Calculated properties

Compound, Symmetry, Functional, Remark, Enthalpy of formation [eV atom⁻¹]
stannite Ag₂ZnSnTe₄, -, BEEF-vdW, -, -0.2
Pd₂AuSn, #225, PBEsol, -, -0.4
TlNaCdSnS₄, #82, SCAN, -, -0.7
Sc₂HfO₅, #15, r2SCAN+D3(BJ)-ATM, doubtful: it includes the strain energy of another functional's geometry, -3.8
Ni₅Au, #123, optB88-vdW, -, 0.1
CsKH2I4, I422, LDA, -, -1.1
InGa3P2As2, R3m, PBEsol, -, -0.3
Ge₃Pb₁₁, #160, TM, doubtful: it includes the strain energy of another functional's geometry, 0.4